{"formula": "boron diffusion via Si⁰-Si³⁺-O in Si(110)/SiO2 interface model E (entry 1, d(Si-Si) = 2.34 Å, ∠Si-O-Si = 115°) at a strain of -2.0% and a net charge of +1", "xc": "PET-MAD (a learned potential)", "reaction energy of the hop [eV]": -0.250, "activation barrier E_a for the diffusion jump [eV]": 1.02}